AtH4N (Imm2, no. 44); r²SCAN; volume 17 Å³/atom